Mn4Sb5Sr [P-6m2, No. 187] / r2SCAN meta-GGA / atomic volume: 24 Å3/atom
Cr2N5V2 [I4/mmm, No. 139] / r2SCAN meta-GGA / atomic volume: 9 Å3/atom